Simulation summary

- CdZnS2 (space group P-3m1): r²SCAN+rVV10 (remark: doubtful) harmonic average of the effective mass of holes over crystal directions 1.034 m0
- HfSnS4 (space group P-3m1), -1.6% uniaxial strain along [11-20]: optB88-vdW (remark: doubtful) harmonic average of the effective mass of holes over crystal directions 0.403 m0
- In3AlO6 (space group R3): DFT-PBE (remark: doubtful) harmonic average of the effective mass of holes over crystal directions 1.711 m0
- Pb2HfTiO6 (space group R3m): DFT-PBEsol harmonic average of the effective mass of holes over crystal directions 0.629 m0
- Mg2HgS3 (space group P3m1): DFT-PBE harmonic average of the effective mass of holes over crystal directions 0.349 m0
- weberite-type Y3TaO7 (space group C2221): DFT-PBE harmonic average of the effective mass of holes over crystal directions 1.887 m0
- ZrO2 (zirconia) (space group I41/amd), cell parameters taken from TiO2: DFT-PBEsol (remark: doubtful) harmonic average of the effective mass of holes over crystal directions 0.926 m0
- LiAlTi2O6 (space group Pmm2), at 6 GPa: DFT (r2SCAN) (remark: doubtful) harmonic average of the effective mass of holes over crystal directions 1.505 m0
- Na4ZrCO6 (space group C2), (010) in-plane biaxial strain of +3%, no out-of-plane cell relaxation: DFT-PBE (remark: doubtful) harmonic average of the effective mass of holes over crystal directions 6.223 m0
- Ge2Sc2Te5 (space group P-3m1), +1% uniaxial strain along [1-100]: optB86b-vdW harmonic average of the effective mass of holes over crystal directions 0.701 m0
- Ga2AlPAs2 (space group I-4m2): DFT (LDA) harmonic average of the effective mass of holes over crystal directions 0.172 m0
- Cd2SSe (space group I212121): DFT (LDA) harmonic average of the effective mass of holes over crystal directions 0.149 m0
- anatase titanium dioxide, (001) in-plane biaxial strain of +2.4%: GFN1-xTB (tight binding) (remark: doubtful) harmonic average of the effective mass of holes over crystal directions 1.340 m0; vs experiment: unstrained TiO2 (anatase, I41/amd): hole mass = 0.8 m_e
- Mg5ZnTe6 (space group P31m), on the lattice of ZnCd5Te6: DFT-PBEsol harmonic average of the effective mass of holes over crystal directions 0.395 m0
- ScSiGeNbO8 (space group I-4m2): DFT (r2SCAN) harmonic average of the effective mass of holes over crystal directions 3.114 m0
- cubic perovskite yttrium orthoaluminate (space group Pm-3m): DFT (r2SCAN) harmonic average of the effective mass of holes over crystal directions 0.750 m0
- Mg3ZnO4 (space group Pm-3m): DFT (LDA) (remark: doubtful) harmonic average of the effective mass of holes over crystal directions 0.902 m0
- SnO (space group Pmn21), +2% uniaxial strain along [001]: rSCAN harmonic average of the effective mass of holes over crystal directions 0.850 m0
- In3GaO6 (space group R3): DFT-PBE (remark: doubtful) harmonic average of the effective mass of holes over crystal directions 1.698 m0
- CsPbCl2Br (space group P4/mmm): DFT (LDA) harmonic average of the effective mass of holes over crystal directions 0.159 m0
- Cu2Sc2S3Se (space group C2), at 0.5 GPa: GLLB-SC (remark: doubtful) harmonic average of the effective mass of holes over crystal directions 2.961 m0
- RbAuSe (space group Cmcm), +1.6% biaxial strain in the (100) plane: DFT (r2SCAN) harmonic average of the effective mass of holes over crystal directions 0.817 m0
- Sc5Al3N8 (space group P2/m), Pm-type order, 54% pairs of dissimilar atoms: DFT-PBE harmonic average of the effective mass of holes over crystal directions 0.310 m0, energy relative to the Pm ordering with 33% unlike pairs 53.11 meV per atom
- anatase-type tin dioxide, (100) in-plane biaxial strain of -1.5%: DFT-PBE (remark: doubtful) harmonic average of the effective mass of holes over crystal directions 3.036 m0